Calculated properties

1. tetragonal Ag₃AsHg₂I₄ in I-4m2, temperature: 600: PET-MAD, anharmonic (SCPH), on a structure that the potential relaxed and DFT didn't lowest static frequency in the superlattice at 600 K by SCPH in a learned potential 5 cm⁻¹, static frequency of the softest mode that doubles the cell at 600 K by SCPH in a learned potential 9 cm⁻¹, static frequency of the lowest optical mode at Γ at 600 K by SCPH in a learned potential 15 cm⁻¹, static frequency of the lowest optical mode at Γ, if it's polar, at 600 K by SCPH in a learned potential 15 cm⁻¹, anharmonicity σ, with zero-point motion, at 600 K by SCPH in a learned potential 0.53, volume at 600 K by SCPH in a learned potential 35.96 Å³ per atom